Calculated properties

crystal; space group; system; functional; remark; isotropic ²⁷Al HFCC [MHz]; ²⁷Al dipolar hyperfine coupling b (A∥ = a_iso + 2b) [MHz]
wurtzite AlN; P63mc; Ge on Al's site next to Zn on Al's site, charge +1, spin 1/2, about C1 symmetry, nucleus: Al with 4 N at 1.86 to 1.90 Å, 1.9 Å from the atom with the most spin; DD-PBE0 on HSE06 geometries; the isotropic part lacks core polarization; -24.8; 1.18